Computed values

Y at the Hf position (Y$_{Hf}$) in m-hafnium(IV) oxide (charge 0, spin 1/2, about C1 symmetry, nucleus: O with 3 Hf at 2.05 to 2.16 Å, 2.62 Å from the atom with the most spin) was studied in r2SCAN on HSE06 geometries (remark: a lower, rearranged state exists; in a test radical the isotropic part was over 25% off the all-electron value), where its ¹⁷O hyperfine coupling (A$_{xx}$ + A$_{yy}$ + A$_{zz}$)/3 equals -19.6 MHz and its uniaxial hyperfine constant b of the oxygen-17 nucleus (A∥ = a + 2b) equals -17.9 MHz.